DFT results

Formula; System; Functional; Remark; Harmonic wavenumber of the band's lowest mode [cm-1]; Harmonic wavenumber of the band's highest mode [cm-1]
β-Si₃N₄(0001) functionalized with NH₂ at 6.0/nm² and NH at 6.0/nm²; "band of the umbrella of CH3 bonded to C (mixed with the wag of CH2 bonded to C and N; 2 modes per cell) at the reacting site before the step N-Hf(NH2)(NEtMe)2* + NH3 → N-Hf(NH2)2(NEtMe)* + HNEtMe (earlier: Hf(NEtMe)4 binds at N-H and loses NEtMe as HNEtMe, then NH3 replaces the grafted group's NEtMe with NH2, releasing HNEtMe), 1.5 nm² supercell"; r2SCAN+rVV10; such values missed their lab check in r2SCAN+rVV10; 1367; 1378
(101) surface of α-cristobalite SiO₂ with 4.9 Q³ silanols/nm²; "band of the rock of CH3 bonded to C (mixed with the C-C stretch of CH3 bonded to C; the 3rd highest in wavenumber of 3 such; 2 modes per cell) at the reacting site after the step O-SiMe3* + AlMe2(OiPr) → O-AlMe(OiPr)* + SiMe4 (earlier: SiMe3(NMe2) binds at O-H and loses NMe2 as HNMe2), 1.6 nm² supercell"; r2SCAN+rVV10; "such values missed their lab check in r2SCAN+rVV10; the product may have lower forms"; 923; 937
Mo(110) (clean); "band of the scissor of CH2 bonded to C and Ru (mixed with the C-C stretch of CH2 bonded to C and Ru; 2 modes per cell) at the reacting site after the step Ru(dmbd)(CO)3 → Ru(dmbd)(CO)2* + CO* (dmbd = 2,3-dimethylbutadiene), 1.1 nm² supercell"; r2SCAN+rVV10; "such values missed their lab check in r2SCAN+rVV10; the product may have lower forms"; 1494; 1504
amorphous HfO2 with 6.7 OH per nm²; band of the O-H stretch of OH bonded to two Hf (2 modes per cell) at the reacting site before the step O-H* + MoO2Cl2 → O-MoO2Cl* + HCl, 1.2 nm² cell; r2SCAN+rVV10; "such values missed their lab check in r2SCAN+rVV10; one small patch, and a learned potential made the glass"; 3807; 3816